- WTaCN (space group #6), +4.5% biaxial strain in the (001) plane: DFT-PBEsol electronic DOS in a window of about ±0.4 eV centered on the Fermi energy 0.361 states/eV per atom, E(ε) − E(0) 91.88 meV atom⁻¹, average of the two in-plane principal stresses (tension taken as positive) 28.17 GPa